hexagonal ZrMn$_6$GaSn$_5$(0001) (P$\bar{6}$m2, No. 187), Sn termination above 3 Mn | r²SCAN | electron work function 4.70 eV
orthorhombic Y$_2$Co$_2$In(1 1 0) (Cmmm, No. 65), Y termination above Co | r²SCAN | electron work function 3.01 eV